DFT results

Compound; Symmetry; System; Method; Result
wurtzite GaN; P63mc; Mo on Ga's site; r²SCAN; "distance from the Mo atom to its nearest neighbour, N (charge +3) 1.87 Å; displacement of the Mo atom from the lattice site (charge +3) 0.03 Å; distance from the Mo atom to its nearest neighbour, N (charge +2) 1.93 Å; displacement of the Mo atom from the lattice site (charge +2) 0.06 Å; distance from the Mo atom to its nearest neighbour, N (charge +1) 1.98 Å; displacement of the Mo atom from the lattice site (charge +1) 0.08 Å"
h-boron nitride; -; Mo at the B position (Mo_B); HSE06; "distance from the Mo atom to its nearest neighbour, N (charge +2) 1.82 Å; displacement of the Mo atom from the lattice site (charge +2) 1.06 Å; distance from the Mo atom to its nearest neighbour, N (charge +1) 1.88 Å; displacement of the Mo atom from the lattice site (charge +1) 1.15 Å; distance from the Mo atom to its nearest neighbour, N (charge 0) 1.97 Å; displacement of the Mo atom from the lattice site (charge 0) 1.24 Å"
GaAl7N8; Cm; Mo on Ga's site, an ordered alloy; DD-RSH-CAM; "distance from the Mo atom to its nearest neighbour, N (charge +3) 1.84 Å; displacement of the Mo atom from the lattice site (charge +3) 0.03 Å; distance from the Mo atom to its nearest neighbour, N (charge +2) 1.88 Å; displacement of the Mo atom from the lattice site (charge +2) 0.09 Å; distance from the Mo atom to its nearest neighbour, N (charge +1) 1.96 Å; displacement of the Mo atom from the lattice site (charge +1) 0.13 Å"